Computed values

Task: estimate the rVV10+SOC result for the (0001) surface of Pt2Au [P-3m1] (20.9 Å film).
Answer: electron work function 6.0 eV

Q: What does WC give for the (101) surface of Sr4Zn [I4/m] (11.2 Å film)?
A: The electron work function is 1.1 eV.

Q: What does DFT (r2SCAN) give for a (100)-oriented surface of ScPt2Zn intermetallic [I-4m2, #119] (thickness t = 5.7 Å)?
A: The electron work function is 4.4 eV.

Task: estimate the vdW-DF2 result for a (100)-oriented surface of Zr2Co2Cu intermetallic [P4/mbm, #127] (thickness t = 13.2 Å).
Answer: electron work function 3.9 eV